{"compound": "LiK2Sb", "space_group": "R3m", "method": "PBEsol", "elastic constant C33 [GPa]": 10.95, "elastic constant C44 [GPa]": 8.84, "Poisson's ratio (Hill average)": 0.213}
{"compound": "CsRbCd2Sb2", "space_group": "P4mm", "method": "PBEsol", "elastic constant C33 [GPa]": 26.05, "elastic constant C44 [GPa]": 6.66, "Poisson's ratio (Hill average)": 0.279, "longitudinal speed of sound in a polycrystal [km/s]": 2.484, "transverse speed of sound in a polycrystal [km/s]": 1.376, "elastic Debye temperature [K]": 140.2}
{"compound": "MnTl2Cl5Br", "space_group": "I4mm", "method": "PBEsol", "elastic constant C33 [GPa]": 28.55, "elastic constant C44 [GPa]": 11.25, "largest spin moment on one atom [μB]": 2.746, "Poisson's ratio (Hill average)": 0.305, "longitudinal speed of sound in a polycrystal [km/s]": 2.461, "transverse speed of sound in a polycrystal [km/s]": 1.304}
{"compound": "ZnCu2Cl4", "space_group": "I-42m", "method": "GFN1-xTB (tight binding)", "elastic constant C33 [GPa]": 34.82, "elastic constant C44 [GPa]": 9.71, "Poisson's ratio (Hill average)": 0.352, "longitudinal speed of sound in a polycrystal [km/s]": 3.012, "transverse speed of sound in a polycrystal [km/s]": 1.439, "elastic Debye temperature [K]": 168.2}